First-principles data

crystal & system & theory & remark & stable charge across the gap of amorphous InGaZnO4 [e] \\
\hline
interstitial boron near the interface between amorphous SiO$_2$ and the underlying amorphous InGaZnO$_4$ & 0.6 Å into the amorphous SiO2 from interface 2, bonded to 3 O at charge +3, bonded to 3 O at charge +1 & HSE06 & one site in one model; shallow levels aren't counted; includes a wider rearrangement of the stack; the defect moves or rebonds away from this site & 3 \\
C_Al near the a-Al$_2$O$_3$/a-InGaZnO$_4$ interface & 0.1 Å into the amorphous Al2O3 from interface 2, at a site bonded to 4 O & TASK & one site in one model; shallow levels aren't counted; includes a wider rearrangement of the stack & 1 \\